Computed values

compound	case	theory	remark	result
hydrogenated amorphous carbon (a-C:H) with 36% H (modelled as C96H54)	reaction C=C + H2O → C(OH)-CH of one molecule with one C=C bond, at one 1.34 Å bond picked as typical, with the attacked C bonded to 1 H and 2 C, and the double bond's other C to 1 H and 2 C at angles of 119° and 121° to the bond, with the molecule beside it, before it reacts	r2SCAN+rVV10	the glass is a bond-switching model	distance from the attacked C to the double bond's other C 1.34 Å; distance from the attacked C to the molecule's O 3.01 Å; distance from the molecule's O to the transferred H 0.97 Å; distance from the double bond's other C to the transferred H 1.96 Å
the reaction Mo(NH3)(Cp)* → Mo(NH2)(Cp)* + H* on Mo/N-terminated β-Mo2N(001)	-	RPBE//rev-vdW-DF2	-	activation barrier from the adsorbed reactant 0.34 eV